Simulation summary

[r2SCAN-D4//ωB97X-D3(BJ)] gas-phase dissociative ionization e⁻ + ZnMe(GeH3) → ZnMe + GeH3⁺ + 2 e⁻ (remark: not checked against measurements): reaction threshold energy from thermochemistry at 0 K = 10.95 eV
[B2GP-PLYP-D3(BJ)//ωB97X-D3(BJ)] SiCl(OH)⁻ formation by electron attachment to gas-phase SiOCl(OH) with loss of a neutral oxygen atom (remark: not checked against measurements): reaction threshold energy from thermochemistry at 0 K = 5.14 eV
[ωB97M-V//ωB97X-D3(BJ)] the gas-phase ion-pair formation e⁻ + Al(tBu)3 → Al(tBu)2⁻ + tBu⁺ + e⁻ (remark: not checked against measurements): reaction threshold energy from thermochemistry at 0 K = 8.38 eV
[B2GP-PLYP-D3(BJ)//ωB97X-D3(BJ)] the gas-phase dissociative ionization e⁻ + CH2BrI → CH2I + Br⁺ + 2 e⁻ (remark: this method's mean absolute error is over its lab check's limit): reaction threshold energy from thermochemistry at 0 K = 14.36 eV
[ωB97M-V//ωB97X-D3(BJ)] the gas-phase dissociative ionization e⁻ + SiH2(SMe) → SiH2 + SMe⁺ + 2 e⁻ (remark: not checked against measurements): reaction threshold energy from thermochemistry at 0 K = 11.80 eV
[CCSD(T)//ωB97X-D3(BJ)] gas-phase DI channel e⁻ + NClBr2 → 2e⁻ + NBr2⁺ + Cl (remark: not checked against measurements): reaction threshold energy from thermochemistry at 0 K = 11.10 eV
[B2GP-PLYP-D3(BJ)//ωB97X-D3(BJ)] gas-phase dissociative ionization e⁻ + CF3OCF=CF2 → CF2CFO⁺ + CF3 + 2 e⁻, parent molecule: perfluoro(methyl vinyl ether) (remark: this method's mean absolute error is over its lab check's limit): reaction threshold energy from thermochemistry at 0 K = 11.79 eV
[r2SCAN-D4//ωB97X-D3(BJ)] gas-phase dissociative ionization e⁻ + AlH2Me → AlHMe⁺ + H + 2 e⁻ (remark: not checked against measurements): reaction threshold energy from thermochemistry at 0 K = 10.17 eV
[CCSD(T)//ωB97X-D3(BJ)] gas-phase dissociative electron attachment e⁻ + Se(tBu)Cl → Se(tBu) + Cl⁻ (remark: not checked against measurements): reaction threshold energy from thermochemistry at 0 K = -0.81 eV
[B2GP-PLYP-D3(BJ)//ωB97X-D3(BJ)] dissociative ionization of gaseous Ni(CO)(N2) to Ni(N2)⁺ + CO + 2e⁻ by electron impact (remark: not checked against measurements): reaction threshold energy from thermochemistry at 0 K = 10.58 eV
[B2GP-PLYP-D3(BJ)//ωB97X-D3(BJ)] gas-phase dissociative ionization e⁻ + Si(O)HMe → Si(O)H + CH3⁺ + 2 e⁻ (remark: not checked against measurements): reaction threshold energy from thermochemistry at 0 K = 13.29 eV
[CCSD(T)//ωB97X-D3(BJ)] the gas-phase dissociative ionization e⁻ + TiCpH2 → TiCpH⁺ + H + 2 e⁻ (remark: not checked against measurements): reaction threshold energy from thermochemistry at 0 K = 9.16 eV
[ωB97M-V//ωB97X-D3(BJ)] the gas-phase dissociative electron attachment e⁻ + C2Cl4 → CCl2CCl⁻ + Cl, parent molecule: tetrachloroethylene (remark: not checked against measurements): reaction threshold energy from thermochemistry at 0 K = 1.22 eV
[PBE0-D3(BJ)//ωB97X-D3(BJ)] the gas-phase dissociative ionization e⁻ + SiClBr2I → SiClBrI + Br⁺ + 2 e⁻ (remark: not checked against measurements): reaction threshold energy from thermochemistry at 0 K = 15.42 eV
[CCSD(T)//ωB97X-D3(BJ)] dissociation of an isolated SiHFI2 molecule into SiHI2 and F⁻ upon capture of a free electron (remark: not checked against measurements): reaction threshold energy from thermochemistry at 0 K = 2.99 eV
[ωB97M-V//ωB97X-D3(BJ)] gas-phase dissociative electron attachment e⁻ + MoCl4(NMe2) → MoCl3(NMe2)⁻ + Cl (remark: not checked against measurements; far from the other functionals): reaction threshold energy from thermochemistry at 0 K = -0.10 eV
[PBE0-D3(BJ)//ωB97X-D3(BJ)] gas-phase dissociative electron attachment e⁻ + Ga(NMe3) → Ga⁻ + NMe3 (remark: not checked against measurements; an atom's spin-orbit lowering may be too small): reaction threshold energy from thermochemistry at 0 K = 0.22 eV
[r2SCAN-D4//ωB97X-D3(BJ)] gas-phase DI channel e⁻ + GeH2(CO) → 2e⁻ + GeH(CO)⁺ + H (remark: not checked against measurements): reaction threshold energy from thermochemistry at 0 K = 10.75 eV
[r2SCAN-D4//ωB97X-D3(BJ)] gas-phase ion-pair formation e⁻ + MoO(OEt) → MoO⁻ + OEt⁺ (rearranged) + e⁻ (remark: not checked against measurements; a ground state's spin is unsure): reaction threshold energy from thermochemistry at 0 K = 9.91 eV
[B2GP-PLYP-D3(BJ)//ωB97X-D3(BJ)] gas-phase ion-pair formation e⁻ + MoO2(NMe2)2 → MoO2(NMe2)⁻ + NMe2⁺ + e⁻ (remark: not checked against measurements; a ground state's spin is unsure; the ion is taken intact, though it has a lower isomer): reaction threshold energy from thermochemistry at 0 K = 10.92 eV
[r2SCAN-D4//ωB97X-D3(BJ)] the gas-phase dissociative electron attachment e⁻ + HCNH → NH⁻ + CH, parent molecule: iminomethyl radical (remark: not checked against measurements): reaction threshold energy from thermochemistry at 0 K = 6.83 eV
[r2SCAN-D4//ωB97X-D3(BJ)] gas-phase dissociative electron attachment e⁻ + tBuNH2 → CH3C(CH2)(CH3)NH2 + H⁻, parent molecule: tert-butylamine (remark: not checked against measurements): reaction threshold energy from thermochemistry at 0 K = 3.39 eV
[ωB97M-V//ωB97X-D3(BJ)] electron-induced cleavage of a free Y(NH2)3 molecule into neutral Y(NH2)2, the NH2⁺ fragment ion and 2 outgoing electrons (remark: not checked against measurements): reaction threshold energy from thermochemistry at 0 K = 15.35 eV
[CCSD(T)//ωB97X-D3(BJ)] gas-phase dissociative electron attachment e⁻ + SiMe(NC4H8) → Si(NC4H8)⁻ + CH3, ligand: pyrrolidino (remark: not checked against measurements; a ground state's spin is unsure): reaction threshold energy from thermochemistry at 0 K = 2.89 eV